Task: estimate the r2SCAN+U result for CoHfF6 (P-1).
Answer: mass density 4.96 g cm⁻³ and formation energy with respect to competing phases 15 meV atom⁻¹

Task: estimate the r2SCAN result for Fe2BaP4 (I4/mmm, no. 139).
Answer: mass density 4.97 g cm⁻³, formation energy with respect to competing phases 118 meV atom⁻¹, atomization energy per atom 4.13 eV per atom and total density of states (TDOS) at EF 0.66 per eV per atom